First-principles data

Q: What does hybrid DFT (HSE06) give for tetragonal ordered CdSe<sub>0.8</sub>Te<sub>0.2</sub> (I-4, No. 82)?
A: The ΔE<sub>f</sub> is -0.73 eV atom⁻¹.

Task: estimate the PET-OMAD-S (machine-learned potential) result for monoclinic ordered HgAl<sub>3.5</sub>In<sub>0.5</sub>Sb<sub>4</sub>Te (Pm, No. 6).
Answer: ΔE<sub>f</sub> -0.12 eV atom⁻¹

Q: What does optB88-vdW give for NaZn2AlSeS3 (Cm)?
A: The ΔE<sub>f</sub> is -1.19 eV atom⁻¹.

Q: What does DFT-LDA give for Ir2Co3 (I4/mmm) (remark: doubtful: it includes the strain energy of another functional's geometry)?
A: The ΔE<sub>f</sub> is 0.07 eV atom⁻¹.

Task: estimate the rMS-RPBEl result for NbPdSi (Pnma) (remark: doubtful: it includes the strain energy of another functional's geometry).
Answer: ΔE<sub>f</sub> -0.74 eV atom⁻¹

Task: estimate the DFT (r2SCAN) result for monoclinic TiCu<sub>3</sub>O<sub>4</sub> (Cm, No. 8).
Answer: ΔE<sub>f</sub> -1.52 eV atom⁻¹

Q: What does GAM give for rhombohedral Rb<sub>3</sub>K<sub>2</sub>CuP<sub>2</sub> (R-3m, No. 166)?
A: The ΔE<sub>f</sub> is -0.02 eV atom⁻¹.

Q: What does DFT (r2SCAN) give for monoclinic Co<sub>6</sub>NiAgCu<sub>4</sub> (Cm, No. 8)?
A: The ΔE<sub>f</sub> is 0.17 eV atom⁻¹.

Q: What does DFT (PBEsol) give for brookite TiO2 (Pbca)?
A: The ΔE<sub>f</sub> is -3.13 eV atom⁻¹.
In experiments on TiO2 (Pbca), the formation enthalpy is -3.254 eV/atom (brookite, 298 K).

Task: estimate the PET-OMAD-S (machine-learned potential) result for In2Al3P3Sb2 (R3m).
Answer: ΔE<sub>f</sub> -0.20 eV atom⁻¹

Task: estimate the r2SCAN+SOC result for La3Pd3Ge (Imm2) (remark: doubtful: it includes the strain energy of another functional's geometry).
Answer: ΔE<sub>f</sub> -0.89 eV atom⁻¹

Q: What does DFT (r2SCAN) give for monoclinic ordered Hf<sub>0.25</sub>Zr<sub>0.75</sub>CoZn (Cm, No. 8)?
A: The ΔE<sub>f</sub> is -0.32 eV atom⁻¹.

Q: What does hybrid DFT (HSE06) give for hexagonal ordered Sn<sub>0.5</sub>Si<sub>0.5</sub> (P6<sub>3</sub>/mmc, No. 194) (remark: doubtful: it includes the strain energy of another functional's geometry)?
A: The ΔE<sub>f</sub> is 0.11 eV atom⁻¹.

Task: estimate the MACE-MPA-0 (machine-learned potential) result for ZrCuGa (Pnma).
Answer: ΔE<sub>f</sub> -0.47 eV atom⁻¹

Task: estimate the DFT-LDA result for orthorhombic ordered In<sub>0.2</sub>Ga<sub>0.2</sub>Al<sub>0.6</sub>Sb (Imm2, No. 44) (remark: doubtful: it includes the strain energy of another functional's geometry).
Answer: ΔE<sub>f</sub> -0.16 eV atom⁻¹

Task: estimate the DFT (r2SCAN) result for cubic CaMgAl<sub>4</sub> (F-43m, No. 216).
Answer: ΔE<sub>f</sub> -0.17 eV atom⁻¹

Task: estimate the hybrid DFT (HSE06) result for tetragonal NbRu<sub>3</sub>Ge<sub>2</sub> (P4/mmm, No. 123) (remark: doubtful: it includes the strain energy of another functional's geometry).
Answer: ΔE<sub>f</sub> -0.41 eV atom⁻¹

Q: What does TPSS give for rhombohedral VInO<sub>3</sub> (R3c, No. 161) (remark: doubtful: it includes the strain energy of another functional's geometry)?
A: The ΔE<sub>f</sub> is -1.91 eV atom⁻¹.

Task: estimate the DFT-LDA result for tetragonal Y<sub>2</sub>Pt<sub>2</sub>Bi (P4/mbm, No. 127) (remark: doubtful: it includes the strain energy of another functional's geometry).
Answer: ΔE<sub>f</sub> -1.09 eV atom⁻¹

Q: What does DFT (PBEsol) give for rhombohedral Ge<sub>5</sub>Si<sub>4</sub>C (R3m, No. 160)?
A: The ΔE<sub>f</sub> is 0.27 eV atom⁻¹.

Task: estimate the OFR2 result for monoclinic Ag<sub>8</sub>In<sub>3</sub> (C2/m, No. 12) (remark: doubtful: it includes the strain energy of another functional's geometry).
Answer: ΔE<sub>f</sub> -0.05 eV atom⁻¹

Q: What does PET-MAD-S 1.6+D3(BJ) (machine-learned potential) give for tetragonal Li<sub>2</sub>YLuF<sub>8</sub> (I-4, No. 82)?
A: The ΔE<sub>f</sub> is -4.09 eV atom⁻¹.

Task: estimate the SevenNet-0 (machine-learned potential) result for trigonal ordered MgSe<sub>0.5</sub>Te<sub>0.5</sub> (P3m1, No. 156).
Answer: ΔE<sub>f</sub> -1.05 eV atom⁻¹

Task: estimate the hybrid DFT (HSE06) result for hexagonal Mg<sub>3</sub>La<sub>3</sub>Ir<sub>2</sub>Au (P-62m, No. 189) (remark: doubtful: it includes the strain energy of another functional's geometry).
Answer: ΔE<sub>f</sub> -0.68 eV atom⁻¹